Computed values

monoclinic ZrSnS2Se2 (space group Cc, No. 9)
functional: DFT (PBEsol)
energy of formation: -0.88 eV per atom

hexagonal ordered Ta0.5Nb0.5S2 (space group P-6m2, No. 187), 1 + 1 superlattice
functional: rVV10
volume: 19.8 Å³ per atom